Computed values

* tetragonal Sr2TiZnO6 in P4/mmm: MACE-MPA-0 (machine-learned potential) elastic constant C44 51.76 GPa
* ZrGe3O8 in Cm: PBE energy of formation -1.94 eV/atom
* orthorhombic Ag3CuPd2Sn2 in Amm2: r2SCAN calculated band gap 0.00 eV
* tetragonal BaNi2As2 in I4/mmm, +2.25% biaxial strain in the (001) plane: PBE (remark: doubtful: it includes the strain energy of another functional's geometry) energy relative to the unstrained cell -3.005 meV/atom